We ran r²SCAN with HSE06 band edges on TiSi on AlGaSb2(110) (remark: this method failed a lab check: a barrier's change between two contacts on one III–V crystal; this method failed a lab check: a barrier's change between two nitrides or other such compounds on Si or Ge) and found that its n-type SBH is 0.49 eV and its p-type SBH is 0.35 eV.
We ran DFT (r2SCAN) on the TiIr3/CdSe (000-1) metal-semiconductor junction and found that its specific interfacial energy is 0.57 J/m2.
We ran r²SCAN+rVV10 with HSE06 band edges on the CaF2 (111)–Cu (111) interface and found that its n-type SBH is 4.03 eV.
We ran r²SCAN+rVV10 on C2/c Ta2O5(100) on P3121 Te(10-10) and found that its ideal work of separation is 0.30 J/m2, its minimum atom–atom distance between film and substrate is 2.84 Å and its interfacial dipole is 0.30 eV.
We ran DFT (r2SCAN) on the Ta5B6/Ga2AsP (001) metal-semiconductor junction and found that its specific interfacial energy is 1.67 J/m2.
When Cu2SnTe3 (121)/trigonal La2O3 (01-11) is calculated with r²SCAN+rVV10 (remark: this method failed a lab check: work of separation), the ideal work of separation is 0.64 J/m2.
We ran r²SCAN+rVV10 on Fm-3m Pt(111) on I4/mmm NbGa3(101) and found that its ideal work of separation is 4.30 J/m2, its minimum atom–atom distance between film and substrate is 2.33 Å and its contact potential difference (CPD) is 1.32 eV.
We ran r²SCAN+rVV10 on AlGaAs2 (112) [zincblende (110)]/Al5C3N (0001) and found that its ideal work of separation is 0.47 J/m2, its minimum atom–atom distance between film and substrate is 2.09 Å and its interfacial dipole is 0.67 eV.